When LiFePO4 (space group I-4) (no spin) is calculated with DFT (PBEsol), the relative energy vs. the run started from ferromagnetic order is 2177 meV per Fe atom. We ran DFT (PBEsol) on siderite (FeCO3) (space group R-3c) (no spin) (remark: doubtful) and found that its relative energy vs. the run started from ferromagnetic order is 495.0 meV per Fe atom. We ran revPBE on alpha-ferrous sulphate (space group No. 63) (antiferromagnetic order between adjacent (110) planes) (remark: doubtful: it includes the strain energy of another functional's geometry) and found that its relative energy vs. the run started from ferromagnetic order is -10.31 meV per Fe atom. When iron monoantimonide (FeSb) (space group No. 194) (antiferromagnetic order between adjacent (101̄0) planes) is calculated with r2SCAN meta-GGA (remark: doubtful: it includes the strain energy of another functional's geometry), the relative energy vs. the run started from ferromagnetic order is -131.5 meV per Fe atom. When the Fe-Ga-Sn compound Fe₆GaSn (space group No. 187) (spin-unpolarized) is calculated with DFT-LDA (remark: doubtful: it includes the strain energy of another functional's geometry), the relative energy vs. the run started from ferromagnetic order is 238.5 meV per Fe atom. We ran DFT (PBEsol) on BFN (Ba₂FeNbO₆) (space group No. 38) (antiferromagnetic order between adjacent (001) planes) (remark: doubtful: it includes the strain energy of another functional's geometry) and found that its relative energy vs. the run started from ferromagnetic order is -58.12 meV per Fe atom. When NbFe₆Ge₆ (niobium iron germanide) (space group No. 191) (spin-unpolarized) is calculated with DFT (PBE), the relative energy vs. the run started from ferromagnetic order is 184.0 meV per Fe atom. We ran LAK on ScBiFe₂O₆ (scandium bismuth iron oxide) (space group No. 146) (spin-unpolarized) (remark: doubtful: it includes the strain energy of another functional's geometry) and found that its relative energy vs. the run started from ferromagnetic order is 910.7 meV per Fe atom. We ran WC on cubic FeBaO₃ (space group No. 221) (spin-unpolarized) (remark: doubtful: it includes the strain energy of another functional's geometry) and found that its relative energy vs. the run started from ferromagnetic order is 891.8 meV per Fe atom. We ran DFT-LDA on LiFeNbO₄ (lithium iron niobium oxide) (space group No. 74) (antiferromagnetic order between adjacent (110) planes) (remark: doubtful: it includes the strain energy of another functional's geometry) and found that its relative energy vs. the run started from ferromagnetic order is 108.0 meV per Fe atom. We ran r2SCAN meta-GGA on iron palladium (FePd) (space group No. 166) (spin-unpolarized) (remark: doubtful: it includes the strain energy of another functional's geometry) and found that its relative energy vs. the run started from ferromagnetic order is 1491 meV per Fe atom. When β-FeB (space group Pnma) (spins alternating (010) planes) is calculated with DFT (PBE) (remark: doubtful: it includes the strain energy of another functional's geometry), the relative energy vs. the run started from ferromagnetic order is 56.99 meV per Fe atom. When sodium ferrite (NaFeO₂) (space group No. 166) (spin-unpolarized) is calculated with rev-vdW-DF2 (remark: doubtful: it includes the strain energy of another functional's geometry), the relative energy vs. the run started from ferromagnetic order is 185.3 meV per Fe atom. When SbFeO₃ (space group No. 161) (antiferromagnetic order between adjacent (0001) planes) is calculated with PW91 (remark: doubtful: it includes the strain energy of another functional's geometry), the relative energy vs. the run started from ferromagnetic order is -566.0 meV per Fe atom. We ran LDA (VWN) on SnFeGe (space group Ima2) (no spin) (remark: doubtful: it includes the strain energy of another functional's geometry) and found that its relative energy vs. the run started from ferromagnetic order is 66.41 meV per Fe atom. When C2/c ferrous metasilicate clinopyroxene (spin-unpolarized) is calculated with DFT (PBEsol), the relative energy vs. the run started from ferromagnetic order is 886.1 meV per Fe atom. We ran DFT (PBE) on iron platinum (FePt) (space group No. 166) (antiferromagnetic order between adjacent (112̄0) planes) (remark: doubtful: it includes the strain energy of another functional's geometry) and found that its relative energy vs. the run started from ferromagnetic order is 232.0 meV per Fe atom. When SnFe₃Ge₂ (tin iron germanide) (space group No. 187) (antiferromagnetic order between adjacent (0001) planes) is calculated with DFT-LDA (remark: doubtful: it includes the strain energy of another functional's geometry), the relative energy vs. the run started from ferromagnetic order is -16.95 meV per Fe atom. When MgGeFe₄O₈ (space group No. 216) (spin-unpolarized) is calculated with DFT (PBEsol) (remark: doubtful), the relative energy vs. the run started from ferromagnetic order is 231.4 meV per Fe atom. When lithium iron arsenide (LiFeAs) (space group No. 129) (spin-unpolarized) is calculated with r2SCAN meta-GGA (remark: doubtful: it includes the strain energy of another functional's geometry), the relative energy vs. the run started from ferromagnetic order is 145.6 meV per Fe atom. When Fe3Sn (space group P63/mmc) (spins alternating (0001) planes) is calculated with WC (remark: doubtful: it includes the strain energy of another functional's geometry), the relative energy vs. the run started from ferromagnetic order is 156.8 meV per Fe atom. We ran PBE+U on BiFe₂AsO₆ (space group No. 146) (spin-unpolarized) (remark: doubtful: it includes the strain energy of another functional's geometry) and found that its relative energy vs. the run started from ferromagnetic order is 1960 meV per Fe atom. When BiPFe₂O₆ (space group No. 160) (antiferromagnetic order between adjacent (101̄1) planes) is calculated with DFT (PBEsol) (remark: doubtful), the relative energy vs. the run started from ferromagnetic order is -212.1 meV per Fe atom. We ran SCAN on Fe₂CsSiAs (space group No. 107) (antiferromagnetic order between adjacent (100) planes) (remark: doubtful: it includes the strain energy of another functional's geometry) and found that its relative energy vs. the run started from ferromagnetic order is -93.91 meV per Fe atom. When FeCaSi₂O₆ hedenbergite (spin-unpolarized) is calculated with DFT (PBE) (remark: doubtful: it includes the strain energy of another functional's geometry), the relative energy vs. the run started from ferromagnetic order is 1337 meV per Fe atom. We ran LAK on alpha-iron sesquioxide (space group No. 167) (antiferromagnetic order between adjacent (101̄0) planes) (remark: doubtful: it includes the strain energy of another functional's geometry) and found that its relative energy vs. the run started from ferromagnetic order is -217.9 meV per Fe atom. When FeNbTe₃ (iron niobium telluride) (space group No. 11) (antiferromagnetic order between adjacent (010) planes) is calculated with DFT (PBE) (remark: doubtful: it includes the strain energy of another functional's geometry), the relative energy vs. the run started from ferromagnetic order is 29.97 meV per Fe atom. We ran rVV10 on Li₄Fe₄As₃Bi (space group No. 99) (antiferromagnetic order between adjacent (100) planes) (remark: doubtful: it includes the strain energy of another functional's geometry) and found that its relative energy vs. the run started from ferromagnetic order is -85.55 meV per Fe atom. We ran DFT (PBE) on spinel iron thioindate (antiferromagnetic order between adjacent (001) planes) (remark: doubtful: it includes the strain energy of another functional's geometry) and found that its relative energy vs. the run started from ferromagnetic order is 27.41 meV per Fe atom. We ran WC on Fe₃GaB (iron gallium boride) (space group No. 221) (spin-unpolarized) (remark: doubtful: it includes the strain energy of another functional's geometry) and found that its relative energy vs. the run started from ferromagnetic order is 147.6 meV per Fe atom. We ran DFT-LDA on NaFeSn₂O₆ (sodium iron tin oxide) (space group No. 15) (antiferromagnetic order between adjacent (001) planes) (remark: doubtful: it includes the strain energy of another functional's geometry) and found that its relative energy vs. the run started from ferromagnetic order is -89.95 meV per Fe atom. We ran PBE+U on ordered In₀.₅Ga₀.₅FeO₃ (space group No. 164) (antiferromagnetic order between adjacent (0001) planes) (remark: doubtful: it includes the strain energy of another functional's geometry) and found that its relative energy vs. the run started from ferromagnetic order is -28.12 meV per Fe atom.